compound	symmetry	system	theory	result
Al3P2As	P3m1	-0.75% uniaxial strain along [1-100]	DFT-r2SCAN	E_strain 0.492 meV per atom; uniaxial stress σ (positive in tension) -0.985 GPa
InGa2AlP4	P-4m2	+1% biaxial strain in the (001) plane, other dimensions held	SevenNet-0 (machine-learned potential)	E_strain 2.185 meV per atom; mean in-plane stress (negative in compression) 1.557 GPa
Te (tellurium)	P3_121	+3% shear strain between [0001] and [1-100]	DFT-r2SCAN	E_strain 2.481 meV per atom; shear stress τ 0.726 GPa
SrAl2C2	P-3m1	+1.6% biaxial strain in the (0001) plane	PET-OMat-S (machine-learned potential)	E_strain 5.950 meV per atom; mean in-plane stress (negative in compression) 3.900 GPa
ScAlN2	P3m1	+2% biaxial strain in the (11-20) plane, other dimensions held	DFT-r2SCAN	E_strain 10.91 meV per atom; mean in-plane stress (negative in compression) 7.046 GPa
CdS (cadmium(II) sulfide)	P4_2/mnm	-2.4% uniaxial strain along [110]	DFT-r2SCAN	E_strain 1.932 meV per atom; uniaxial stress σ (positive in tension) -0.946 GPa
SrMg2P2	P-3m1	+1.6% uniaxial strain along [0001]	DFT-PBEsol	E_strain 1.587 meV per atom; uniaxial stress σ (positive in tension) 1.432 GPa
In4GaP5	I-4	-4.5% uniaxial strain along [100]	r2SCAN+D3(BJ)-ATM	E_strain 11.45 meV per atom; uniaxial stress σ (positive in tension) -3.182 GPa
K2SrSnS4	I-42m	-4.5% biaxial strain in the (001) plane, other dimensions held	WC	E_strain 21.64 meV per atom; mean in-plane stress (negative in compression) -3.215 GPa
RbK2InCl4	P2/m	+0.75% biaxial strain in the (001) plane	DFT-r2SCAN	E_strain 0.255 meV per atom; mean in-plane stress (negative in compression) 0.161 GPa
HgZnSTe	I2_12_12_1	+0.75% uniaxial strain along [001]	DFT-PBEsol	E_strain 0.155 meV per atom; uniaxial stress σ (positive in tension) 0.256 GPa
hexagonal zinc telluride	P6_3mc	+2.25% shear strain between [0001] and [1-100]	Stillinger-Weber (force field)	E_strain 0.831 meV per atom; shear stress τ 0.419 GPa